compound & case & theory & remark & result \\
\hline
N-decorated O vacancy near the interface of amorphous HfO$_{2}$ on amorphous In$_{2}$O$_{3}$ & 5.4 angstroms inside the HfO$_{2}$ (amorphous) from interface 1 & hybrid DFT (HSE06) & one site in one model; a nearby site is lower; a lower state of another sort isn't counted; a lower structure may be missing; the defect moves or rebonds away from this site; an unsure charge correction; not checked against measurements & energy of reaction for passivation, atoms referenced to N$_{2}$ molecules, Fermi energy at midgap of a-In$_{2}$O$_{3}$ (negative = exothermic) 0.64 eV; ΔE of the reaction defect + NH$_{3}$ → passivated defect + 3/2 H$_{2}$ at E$_{F}$ = midgap of amorphous In$_{2}$O$_{3}$ (ΔE < 0 exothermic) 1.75 eV \\
an O vacancy with added N near the interface of amorphous HfO2 on amorphous InGa3Zn2O8 & 0.2 Å into the amorphous HfO2 from interface 1 & HISS & one site in one model; includes a wider rearrangement of the stack; a lower structure may be missing; the passivant doesn't stay bonded at the defect; not checked against measurements & energy of reaction for passivation, atoms referenced to N$_{2}$ molecules, Fermi energy at midgap of a-InGa$_{3}$Zn$_{2}$O$_{8}$ (negative = exothermic) 0.16 eV; ΔE of the reaction defect + NH$_{3}$ → passivated defect + 3/2 H$_{2}$ at E$_{F}$ = midgap of amorphous InGa$_{3}$Zn$_{2}$O$_{8}$ (ΔE < 0 exothermic) 1.38 eV \\
N-decorated O vacancy near the interface of amorphous Al$_{2}$O$_{3}$ on amorphous InGaZnO$_{4}$ & 1.2 angstroms inside the Al$_{2}$O$_{3}$ (amorphous) from interface 1 & DFT (r2SCAN) & one site in one model; includes a wider rearrangement of the stack; a lower structure may be missing; not checked against measurements & energy of reaction for passivation, atoms referenced to N$_{2}$ molecules, Fermi energy at midgap of a-InGaZnO$_{4}$ (negative = exothermic) 3.06 eV; ΔE of the reaction defect + NH$_{3}$ → passivated defect + 3/2 H$_{2}$ at E$_{F}$ = midgap of amorphous InGaZnO$_{4}$ (ΔE < 0 exothermic) 4.05 eV \\
N-decorated O vacancy near the interface of amorphous SiO$_{2}$ on amorphous InGaZnO$_{4}$ & 2.2 angstroms inside the InGaZnO$_{4}$ (amorphous) from interface 1 & HISS & one site in one model; a lower structure may be missing; a nearby site is lower; a lower state of another sort isn't counted; includes a wider rearrangement of the stack; an unsure charge correction; not checked against measurements & energy of reaction for passivation, atoms referenced to N$_{2}$ molecules, Fermi energy at midgap of a-InGaZnO$_{4}$ (negative = exothermic) 1.91 eV; ΔE of the reaction defect + NH$_{3}$ → passivated defect + 3/2 H$_{2}$ at E$_{F}$ = midgap of amorphous InGaZnO$_{4}$ (ΔE < 0 exothermic) 3.14 eV \\
an O vacancy with added N near the interface of amorphous Al2O3 on amorphous InGa3Zn2O8 & 1.1 Å into the amorphous InGa3Zn2O8 from interface 1 & DFT (r2SCAN) & one site in one model; a lower structure may be missing; includes a wider rearrangement of the stack; not checked against measurements & energy of reaction for passivation, atoms referenced to N$_{2}$ molecules, Fermi energy at midgap of a-InGa$_{3}$Zn$_{2}$O$_{8}$ (negative = exothermic) 2.20 eV; ΔE of the reaction defect + NH$_{3}$ → passivated defect + 3/2 H$_{2}$ at E$_{F}$ = midgap of amorphous InGa$_{3}$Zn$_{2}$O$_{8}$ (ΔE < 0 exothermic) 3.19 eV \\
O vacancy with added N near the interface of SiO2 on Si3N4 & 0.2 angstroms inside the Si$_{3}$N$_{4}$ (amorphous) from interface 1 & hybrid DFT (HSE06) & one site in one model; not checked against measurements & energy of reaction for passivation, atoms referenced to N$_{2}$ molecules, Fermi energy at midgap of a-Si$_{3}$N$_{4}$ (negative = exothermic) -1.08 eV; ΔE of the reaction defect + NH$_{3}$ → passivated defect + 3/2 H$_{2}$ at E$_{F}$ = midgap of amorphous Si$_{3}$N$_{4}$ (ΔE < 0 exothermic) 0.04 eV \\
N-decorated O vacancy near the interface of amorphous HfO$_{2}$ on amorphous InGaZn$_{4}$O$_{7}$ & 0.9 angstroms inside the InGaZn$_{4}$O$_{7}$ (amorphous) from interface 2 & hybrid DFT (HSE06) & one site in one model; a nearby site is lower; a lower state of another sort isn't counted; a lower structure may be missing; includes a wider rearrangement of the stack; not checked against measurements & energy of reaction for passivation, atoms referenced to N$_{2}$ molecules, Fermi energy at midgap of a-InGaZn$_{4}$O$_{7}$ (negative = exothermic) -2.32 eV; ΔE of the reaction defect + NH$_{3}$ → passivated defect + 3/2 H$_{2}$ at E$_{F}$ = midgap of amorphous InGaZn$_{4}$O$_{7}$ (ΔE < 0 exothermic) -1.21 eV \\